Calculated properties

formula; symmetry; case; method; remark; result
amorphous InGaZnO₄ with 6.9 OH groups/nm²; -; "surface Zn atom (bonded to 4 O, and to F of the adsorbate; 1.3 Å below the adsorbate-free surface's top heavy atom) beside reacted F2 (split into F (on Ga and Zn) and F (on Ga)), 0.86 nm⁻² coverage"; r2SCAN on r2SCAN+rVV10 geometries; "one small patch, and a learned potential made the glass; the surface is metastable, as it has a lower form; other products may be lower"; "Bader charge on Zn in the ground state 1.38 e; Bader charge on Zn in the core-hole state, including the charge of the hole 1.98 e"
α-cristobalite SiO₂(101) surface with 4.9 single silanol groups per nm²; -; ordered monolayer of the aminosilane C10H12F5NSi (O-H* + R-SiMe2(NMe2) → O-SiMe2R* + HNMe2, R = pentafluorophenyl), molecular coverage 2.45 nm⁻², 2 per periodic cell; rev-vdW-DF2; "this kind of calculation missed its lab check; such tilts were far too large"; average inclination of the tails to the substrate normal 44 deg
monoclinic HfO2; P21/c; interstitial H next to interstitial N, net spin 1 μB at charge +3 and 0 μB at charge +2, in a metastable form at charge +2; HISS; "the pair isn't bound at some charges; this method missed its lab check"; "transition level ε(+3/+2) measured from the VBM 2.44 eV; transition level ε(+3/+2) measured down from the CBM 4.13 eV"
H-terminated Si(001)-(2×1); -; "reaction Si3H8(g) + H* → Si2H5* + SiH4(g) (exchange with a surface group; the molecule's Si atom gives one of its own H atoms to the leaving group, and takes the surface's) at a surface Si atom, A = 2.36 nm² per surface cell"; transition-state theory on HSE06-D3(BJ)//r2SCAN+rVV10; not checked against measurements; "log10 of the rate constant in s⁻¹ from the adsorbed state at 800 °C 5.4; log10 of the rate constant in s⁻¹ from the adsorbed state at 1000 °C 6.5"
α-Al2O3; R-3c; Br on O's site, net spin 1 μB at charge +2 and 0 μB at charge +1, in a metastable form at charge +2; hybrid DFT (HSE06); one charge is never the lowest (negative U); "transition level ε(+2/+1) measured from the VBM 0.25 eV; transition level ε(+2/+1) measured down from the CBM 7.86 eV"
the reaction (CH3)2NNH2* → N(CH3)2* + NH2* on Mo(110); -; -; rev-vdW-DF2; not checked against measurements; energy of reaction with all species adsorbed separately -2.32 eV
the reaction CH3CH(CH3)CH3* → CH3C(CH3)CH3* + H* on Ru(10-11); -; -; harmonic transition-state theory on r2SCAN+rVV10//rev-vdW-DF2; the same calculation in rev-vdW-DF2 missed its lab check on barriers; "log10(k1/s⁻¹), forward step, T = 200 °C 6.3; log10(k1/s⁻¹), forward step, T = 300 °C 7.3; log10(k1/s⁻¹), forward step, T = 400 °C 8.1; log10 of the reverse rate constant in s⁻¹ at 300 °C, per site at unit coverages 5.2; log10 γ at 300 °C, γ = reaction probability per gas-surface collision -1.8"
formation of Al(CH₃CH)(C₂H₅)₂ and CH₄ from Al(C₂H₅)₃ and CH₃ via gas-phase abstraction; -; -; r2SCAN-D4//ωB97X-D3(BJ); the same calculation in ωB97M-V missed its lab check on activation energies; ΔH‡(298 K) relative to separated reactants on the doublet surface 19.5 kJ/mol